{"compound": "Ga vacancy near the pseudomorphic Al₀.₅Ga₀.₅N/GaN(0001) interface", "system": "GaN (0001̄) N-face against Al₀.₅Ga₀.₅N, interface 2, 1.6 Å into GaN, site bonded to 4 N", "method": "HSE06", "remark": "one site in one model; the defect moves or rebonds away from this site; a broken-symmetry spin state; this method missed its lab check", "U_eff (q = +1) [eV]": -0.11}
{"compound": "interstitial Cu atom in the vicinity of the SiO₂/Si₃N₄ interface", "system": "0.5 Å into the amorphous SiO2 from interface 2, bonded to 2 N + 2 O at charge +2, bonded to 1 N + 1 O + 2 Si at charge -1", "method": "HISS", "remark": "one site in one model; its depth differs with its charge; the same calculation in HSE06 missed its lab check", "U_eff (q = +1) [eV]": 4.24}
{"compound": "N on O's site in amorphous In-Zn oxide (In:Zn = 5:1)", "system": "at an O site originally bonded to In at 2.04 Å, In at 2.07 Å, In at 2.11 Å", "method": "HSE06", "remark": "a learned potential made the glass; not checked against measurements, and a related check on crystals missed; a single hole may be bound too weakly; one site in one model; includes a lasting rearrangement of the glass", "defect correlation energy U_eff [eV]": 0.00}
{"compound": "interstitially incorporated O close to where an amorphous Al₂O₃ film meets bixbyite-phase In₂O₃(001)", "system": "2.7 Å into the amorphous Al2O3 from interface 2, bonded to 1 Al + 1 In + 1 O at charge +2, bonded to 3 Al at charge -2", "method": "HISS", "remark": "one site in one model; the defect moves or rebonds away from this site; its depth differs with its charge; the same calculation in HSE06 missed its lab check", "U_eff (q = 0) [eV]": 2.00}